Calculated properties

With MEAM (force field), we obtain for the (11-20) surface of MgAl7 (space group R-3m) (5.8 Å film) a surface energy σ of 0.85 J m-2.
With DFT (PBE), we obtain for a (112̄0) slab of C₂GeSi₂Sn (space group P3m1, No. 156) (thickness t = 5.2 Å) (remark: doubtful: it includes the strain energy of another functional's geometry) a surface energy σ of 0.86 J m-2.
Calculations on a (010) slab of CdMnTe₃Zn (space group Imm2, No. 44) (thickness t = 6.6 Å) with DFT-LDA (remark: doubtful: it includes the strain energy of another functional's geometry) yield a surface energy σ of 0.48 J m-2.
Calculations on the (001) surface of SiS2 (space group Pa-3) (11.4 Å film) with DFT (PBEsol) (remark: doubtful: the cells may differ in a second way, such as a distortion that only some of them made, so their differences needn't come from the stated change) yield a surface energy σ of -0.96 J m-2.
Calculations on a (001) slab of CoGePtSi (space group P2₁, No. 4) (thickness t = 5.5 Å) with DFT (PBEsol) yield a surface energy σ of 1.14 J m-2.
With DFT (PBE), we obtain for a (112̄0) slab of Cd₂S₂SeZn (space group P3m1, No. 156) (thickness t = 8.3 Å) a surface energy σ of 0.25 J m-2.
With DFT (PBE), we obtain for a (001) slab of CuMgO₂ (space group I4₁/amd, No. 141) (thickness t = 6.8 Å) a surface energy σ of 0.58 J m-2.
Calculations on a (110) slab of chalcopyrite AlCuSe₂ (space group I4̄2d, No. 122) (thickness t = 6.0 Å) with DFT (PBE) yield a surface energy σ of 0.31 J m-2.
Calculations on a (112̄0) slab of C₂NbTa (space group R3̄m, No. 166) (thickness t = 7.9 Å) with MACE-MPA-0 (machine-learned potential) yield a surface energy σ of 2.63 J m-2.
Calculations on a (112̄0) slab of AlB₂ (space group P6/mmm, No. 191) (thickness t = 9.0 Å) with DFT (PBEsol) yield a surface energy σ of 2.33 J m-2.
Calculations on a (110) slab of CuRuTiW (space group P4mm, No. 99) (thickness t = 4.4 Å) with DFT (PBEsol) yield a surface energy σ of 2.08 J m-2.
With DFT (PBEsol), we obtain for a (001) slab of O₄TiZr (space group I4₁/a, No. 88) (thickness t = 5.2 Å) a surface energy σ of 1.01 J m-2.
With DFT (PBE), we obtain for a (110) slab of Heusler Co₂FeGe (space group Fm3̄m, No. 225) (thickness t = 4.0 Å) (remark: doubtful: it includes the strain energy of another functional's geometry) a surface energy σ of 1.80 J m-2.
Calculations on a (112̄0) slab of AgAl₂Ni (space group R3m, No. 160) (thickness t = 7.1 Å) with EAM (force field) yield a surface energy σ of 1.18 J m-2.
With PET-MAD-S 1.6 (machine-learned potential), we obtain for the (110) surface of half-Heusler HfPtGe (space group F-43m) (4.3 Å film) a surface energy σ of 1.98 J m-2.
With DFT (PBE), we obtain for a (001) slab of alpha-P₂Zn (space group P4₃2₁2, No. 96) (thickness t = 4.6 Å) (remark: doubtful: it includes the strain energy of another functional's geometry) a surface energy σ of 0.51 J m-2.
Calculations on a (110) slab of AlAsGeSe (space group P4/mmm, No. 123) (thickness t = 16.4 Å) with DFT (PBE) (remark: doubtful) yield a surface energy σ of 0.20 J m-2.
With DFT (PBE), we obtain for a (010) slab of Al₂As₄In₃Sb (space group Cm, No. 8) (thickness t = 8.5 Å) (remark: doubtful: it includes the strain energy of another functional's geometry) a surface energy σ of 0.48 J m-2.
Calculations on a (110) slab of osbornite (NTi) (thickness t = 4.5 Å) with DFT (PBEsol) yield a surface energy σ of 3.13 J m-2.
Calculations on a (112̄0) slab of Co₂NiSi₆ (space group P3̄m1, No. 164) (thickness t = 5.7 Å) with DFT (PBEsol) yield a surface energy σ of 1.88 J m-2.
Calculations on the (110) surface of TaNbTc2 (space group Fm-3m) (9.0 Å film) with r2SCAN meta-GGA (remark: doubtful: it includes the strain energy of another functional's geometry) yield a surface energy σ of 3.04 J m-2.
With PW91, we obtain for a (110) slab of Pb₂SSe (space group P4/mmm, No. 123) (thickness t = 12.0 Å) (remark: doubtful: it includes the strain energy of another functional's geometry) a surface energy σ of 0.15 J m-2.
Calculations on a (001) slab of CoCu₂ (space group I4/mmm, No. 139) (thickness t = 5.5 Å) with PET-OMat-S (machine-learned potential) yield a surface energy σ of 1.60 J m-2.
Calculations on a (100) slab of AgCeSb₂ (space group P4/nmm, No. 129) (thickness t = 8.7 Å) with PET-OMat-S (machine-learned potential) yield a surface energy σ of 0.81 J m-2.
Calculations on the (11-20) surface of SnC (space group P3m1) (7.2 Å film) with DFT-LDA (remark: doubtful: it includes the strain energy of another functional's geometry) yield a surface energy σ of 1.14 J m-2.
Calculations on the (110) surface of MgCuSn (space group F-43m) (10.9 Å film) with DFT-LDA (remark: doubtful: it includes the strain energy of another functional's geometry) yield a surface energy σ of 1.07 J m-2.
With revPBE, we obtain for a (100) slab of GeSiW (space group I4mm, No. 107) (thickness t = 6.6 Å) (remark: doubtful: it includes the strain energy of another functional's geometry) a surface energy σ of 2.15 J m-2.
With DFT (PBE), we obtain for a (110) slab of CrN₃Ti₂ (space group I4/mmm, No. 139) (thickness t = 6.3 Å) a surface energy σ of 1.08 J m-2.
Calculations on a (001) slab of HfGa2-type Al₂Ti (thickness t = 18.1 Å) with SCAN (remark: doubtful: it includes the strain energy of another functional's geometry) yield a surface energy σ of 1.74 J m-2.
Calculations on a (110) slab of ClCsITl (space group P4mm, No. 99) (thickness t = 13.7 Å) with r2SCAN meta-GGA (remark: doubtful: it includes the strain energy of another functional's geometry) yield a surface energy σ of 0.08 J m-2.
Calculations on a (100) slab of KLi₂PS₄ (space group I4̄2m, No. 121) (thickness t = 13.0 Å) with DFT (PBE) yield a surface energy σ of 0.24 J m-2.
Calculations on a (0001) slab of Ti (space group P6/mmm, No. 191) (thickness t = 6.5 Å) with DFT (PBE) yield a surface energy σ of 1.90 J m-2. In experiments on Ti (phase not stated), the mean surface energy is 1.7 J/m² (high temperature, printed temperature unit doubtful).